{"compound": "Si(100)-(2×1) surface with every surface dimer terminated by one Cl per atom", "system": "etch step (*Si)SiCl3 → *SiCl + SiCl2(g) (SiCl2 leaving; once the site has reacted with 2 HCl), 1.18 nm² slab cell", "method": "transition-state theory on HSE06-D3(BJ)//r2SCAN+rVV10", "remark": "r2SCAN+rVV10 missed its lab check on barriers; includes the strain of a crowded layer", "log10 of the barrier-crossing rate constant in s⁻¹ at 25 °C": -15.3, "log10 of the barrier-crossing rate constant in s⁻¹ at 250 °C": -3.1, "log10 of the barrier-crossing rate constant in s⁻¹ at 600 °C": 3.4}
{"compound": "α-cristobalite SiO2(101) with 4.9 single silanols per nm²", "system": "reaction O-SiMe3* + GaMe3 → O-GaMe2* + SiMe4 (inhibitor's displacement; following O-H* + SiMe3(NMe2) → O-SiMe3* + HNMe2; the grafted Si is bonded to one O of the surface), 1.63 nm² cell", "method": "transition-state theory on HSE06-D3(BJ)//r2SCAN+rVV10", "remark": "not checked against measurements", "log10(k/s⁻¹) from the adsorbed state at 100 °C": -24.6, "log10(k/s⁻¹) from the adsorbed state at 200 °C": -16.9, "log10(k/s⁻¹) from the adsorbed state at 300 °C": -11.9, "log10(k/s⁻¹) from the adsorbed state at 400 °C": -8.3}